1. ordered Sn0.125Si0.875C (space group P3m1), (0001) plane strained biaxially by -1.2%: r2SCAN+SOC electron effective mass 0.39 m0
2. Ta2Nb2AsBi3 (space group C2), -1% biaxial strain in the (001) plane: LDA a 5.165 Å, unit-cell edge length b 12.08 Å, lattice parameter c 5.229 Å, mass density 12.72 g cm⁻³, average nearest-neighbor distance 2.693 Å, shortest center-to-vertex distance in the Bi coordination polyhedron 2.733 Å
3. Al1 Ga1 In1 P3 (space group Imm2): GFN1-xTB (tight binding) mean atomic volume 23 Å^3/atom
4. MoS2, sheet, -1.6% uniaxial strain in its plane, at right angles to a shortest lattice vector: PBE strain energy Es 3.149 meV/atom, uniaxial stress (tension positive) -2.053 N/m